DFT results

1. amorphous InGaZnO4 of low density (5.53 g/cm³), O atom (bonded to 1 In, 1 Ga and 1 Zn; 3.11 Å from the defect) at an O vacancy holding one H (charge -1; as H on metal; the missing O was bonded to 1 In, 1 Ga and 2 Zn; nearest metals Ga at 1.9 Å, Zn at 2.0 Å, In at 2.2 Å, Zn at 2.7 Å and Ga at 3.5 Å): LAK on r²SCAN geometries (remark: such values missed their lab check; a learned potential made the glass; it may ionize in a larger cell; metals trap two of the electrons, and in HSE06 such forms are almost never as stable as charge +1) ¹⁷O quadrupolar coupling constant C_Q 4.68 MHz